First-principles data

With DFT (r2SCAN), we obtain for Sr₂MnFeO₆ (space group P4/mmm, No. 123) a magnetic moment of 0.70 μB per atom.